According to rSCAN, Zn5CdSnO8 in Immm has a formation energy of -1.5 eV/atom.